Calculated properties

Compound & Space group & Theory & Remark & Result \\
\hline
Na$_{3}$NpO$_{4}$(O$_{2}$) & #14 & r2SCAN shifted to the HSE06 gap & - & refractive index at 589 nm at 6° to the c axis 1.93; b-axis refractive index at 589 nm 1.94; refractive index (589 nm, nearly ⊥ bc plane) 2.00 \\
Fe$_{2}$Ge$_{2}$Tm & I4/mmm & r²SCAN & - & mean Tm Bader volume 15.3 Å3; mean Fe Bader volume 13.4 Å3; mean Ge Bader volume 19.7 Å3 \\
La2Fe3CoSi4 & P-4m2 & r²SCAN & - & rigidity modulus 66.9 GPa; modulus of elasticity 164 GPa; Poisson's ratio 0.23; density 6.07 g/cc; incompressibility K 98.9 GPa; universal anisotropy index (5G_V/G$_{R}$ + K$_{V}$/K$_{R}$ − 6) 0.28 \\
K8ThMo6O24 & P-1 & r2SCAN shifted to the HSE06 gap & - & refractive index at 589 nm at 31° to the c axis 1.87; refractive index at 589 nm in a direction 56° from the b axis 1.88; refractive index at 589 nm in a direction 29° from the a axis 1.89 \\
CsCuPSe3 & P21/c & r2SCAN+rVV10 & - & electron band mass 0.70 m0 \\
Zr$_{3}$Ni$_{6}$Al$_{2}$ & #229 & r²SCAN & - & nearest-neighbour Ni–Al distance 2.41 Å; nearest-neighbour Zr–Ni distance 2.68 Å \\
CaAlIO6 & P-31c & r²SCAN & - & Al 3p orbital occupancy per atom 0.7; centroid of the occupied Al 3p PDOS (E$_{VBM}$ = 0) -3.60 eV; I 5p orbital occupancy per atom 1.4; centroid of the occupied I 5p PDOS (E$_{VBM}$ = 0) -5.69 eV; O 2p orbital occupancy per atom 5.1; centroid of the occupied O 2p PDOS (E$_{VBM}$ = 0) -2.01 eV \\
Y$_{2}$CuSi$_{2}$ & #12 & r²SCAN & metallic, and in good metals electrons carry most of the heat & bulk-to-shear modulus ratio 1.45; compressional wave velocity 6.05 km/s; transverse elastic wave velocity v$_{t}$ 3.63 km/s; average sound velocity 4.01 km/s; T$_{D}$ 445 K; minimum lattice thermal conductivity κ$_{min}$ 1.0 W/mK \\
MgFeRh$_{2}$ & #123 & r²SCAN & - & imaginary part of the dielectric constant due to interband transitions at 0.5 eV 10; imaginary part of the dielectric constant due to interband transitions at 0.75 eV 12; imaginary part of the dielectric constant due to interband transitions at 1 eV 15; imaginary part of the dielectric constant due to interband transitions at 1.25 eV 25; imaginary part of the dielectric constant due to interband transitions at 1.5 eV 30; imaginary part of the dielectric constant due to interband transitions at 2 eV 32 \\
Ca$_{3}$CoAl$_{4}$O$_{10}$ & #29 & r2SCAN+U & - & E$_{f}$ -3.2 eV per atom \\
MgTiTeO$_{6}$ & #163 & r²SCAN & - & volume 11 Å³/atom \\
NpPt$_{5}$Si & #123 & r²SCAN & - & neptunium 6d density of states at the Fermi energy per eV per neptunium atom 0.091; neptunium 5f density of states at the Fermi energy per eV per neptunium atom 1.70; platinum 5d density of states at the Fermi energy per eV per platinum atom 0.12; silicon 3p density of states at the Fermi energy per eV per silicon atom 0.12 \\
CaW$_{3}$O$_{9}$ & #11 & r2SCAN+U & - & W 5d orbital occupancy per atom 3.2; normalized first moment of the occupied W 5d projected density of states about E$_{F}$ -6.45 eV; O 2p orbital occupancy per atom 4.9; normalized first moment of the occupied O 2p projected density of states about E$_{F}$ -5.54 eV \\
IrPtSi$_{4}$ & #141 & r²SCAN & - & density of states at the Fermi level 0.20 per eV per atom \\
TlLaHgTe$_{3}$ & #63 & r2SCAN+rVV10 & - & Tl 6s orbital occupancy per atom 1.9; centroid of the occupied Tl 6s PDOS (E$_{VBM}$ = 0) -4.63 eV; Tl 6p orbital occupancy per atom 1.1; La 5d orbital occupancy per atom 1.9; La 4f orbital occupancy per atom 0.2; centroid of the occupied La 4f PDOS (E$_{VBM}$ = 0) -0.90 eV \\
NiCuZn & C2/c & r²SCAN & - & E$_{f}$ -0.1 eV per atom \\